Calculated properties

| formula | symmetry | method | remark | E_form [eV per atom] |
|---|---|---|---|---|
| Mg1 O4 Y2 | I4/mmm, No. 139 | r2SCAN | - | -3.46 |
| Ag1 Mg2 Sn2 | I41/amd, No. 141 | PBEsol | - | -0.12 |
| Li4SnSiAs4 | Amm2 | PBE+D3(BJ) | - | -0.10 |
| As1 Ga3 Sb2 | I-4m2, No. 119 | PBEsol | - | -0.16 |
| Ag1 Bi1 Hg1 S3 | Cc, No. 9 | r2SCAN | - | -0.27 |
| As2 Cu1 Mn3 | Pnma, No. 62 | PBE | - | -0.06 |
| ordered InSe0.25S0.75 | P3m1, No. 156 | PET-OMat-S+D3(BJ) (machine-learned potential) | - | -0.57 |
| Ga3PAsSb | Cm | LDA | doubtful: it includes the strain energy of another functional's geometry | -0.25 |